First-principles data

formula  space group  case  method  result
ScLiCs2I6  P-3m1  conduction electrons  r²SCAN + SOC  thermopower at 600 K for a doping level of 1e+18 cm⁻³ -731 μV K⁻¹; thermopower at 600 K for a doping level of 1e+19 cm⁻³ -533 μV K⁻¹; thermopower at 600 K for a doping level of 1e+20 cm⁻³ -337 μV K⁻¹; thermopower at 600 K for a doping level of 1e+21 cm⁻³ -155 μV K⁻¹
Sr2TeF2  I4/mmm  conduction electrons  HSE06 + SOC  thermopower at 300 K for a doping level of 1e+18 cm⁻³ -601 μV K⁻¹; thermopower at 300 K for a doping level of 1e+19 cm⁻³ -403 μV K⁻¹; thermopower at 300 K for a doping level of 1e+20 cm⁻³ -208 μV K⁻¹; thermopower at 300 K for a doping level of 1e+21 cm⁻³ -48 μV K⁻¹
MnCo3O8  R-3m  -  r²SCAN+U+rVV10  vibrational free energy at 50 K 84 meV atom⁻¹; vibrational free energy at 100 K 83 meV atom⁻¹; vibrational free energy at 200 K 78 meV atom⁻¹; vibrational free energy at 298 K 67 meV atom⁻¹; vibrational free energy at 600 K 3 meV atom⁻¹; vibrational free energy at 1000 K -136 meV atom⁻¹
Tl2PbSe2O8  R-3m  -  r²SCAN+rVV10  computed minimum direct band gap 4.22 eV; computed fundamental gap including spin–orbit effects 3.70 eV
TiNiSi-type CoMnSi  -  -  r2SCAN  mean vibrational wavenumber of the Mn sublattice 191 cm-1; mean vibrational wavenumber of the Co sublattice 237 cm-1; mean vibrational wavenumber of the Si sublattice 356 cm-1
Na3BN2  P21/c  -  r2SCAN  per-axis rms displacement of Na atoms from equilibrium at 298 K 0.119 angstrom; per-axis rms displacement of B atoms from equilibrium at 298 K 0.094 angstrom; per-axis rms displacement of N atoms from equilibrium at 298 K 0.110 angstrom
ThRh2Si2  I4/mmm  -  r2SCAN  per-axis rms displacement of Th atoms from equilibrium at 298 K 0.064 angstrom; per-axis rms displacement of Rh atoms from equilibrium at 298 K 0.061 angstrom; per-axis rms displacement of Si atoms from equilibrium at 298 K 0.066 angstrom
InLa3O6  Cmc2_1  at 600 K  r2SCAN  κL along a in a single 100 nm grain 1.5 W/m-K; grain-interior phonon thermal conductivity parallel to b at 100 nm grain size 1.4 W/m-K; lattice thermal conductivity along the c axis within a single 100 nm grain 1.7 W/m-K
Ga2Sr3P4  C2/c  -  HSE06 + SOC  intrinsic thermopower at 900 K 280 μV K⁻¹
Ni3Fe  Pmmn  -  PBEsol  λep (minority spin) 0.30; electron–phonon transport coupling constant λtr for minority-spin carriers 0.34
ZrMnCa2O6  P2_1/c  -  r²SCAN+U  per-axis rms displacement of Ca atoms from equilibrium at 0 K 0.048 angstrom; per-axis rms displacement of Mn atoms from equilibrium at 0 K 0.033 angstrom; per-axis rms displacement of Zr atoms from equilibrium at 0 K 0.032 angstrom; per-axis rms displacement of O atoms from equilibrium at 0 K 0.056 angstrom
AlAgP2Se6  C2  -  r²SCAN + SOC  ratio of electrical conductivity to relaxation time at 900 K without doping 0.00054 ×10¹⁸ per Ω m s